the (101) tetragonal V2La3N6 surface (I4/mmm, no. 139) (3.8-Å-thick slab) was studied in PET-MAD-S 1.6 (machine-learned potential), where its surface energy equals 1.13 J/m^2.
the (100) orthorhombic ordered W0.75Mo0.25C surface (Imm2, no. 44) (5.8-Å-thick slab) was studied in r2SCAN+SOC (remark: doubtful: it includes the strain energy of another functional's geometry), where its surface energy equals 3.89 J/m^2.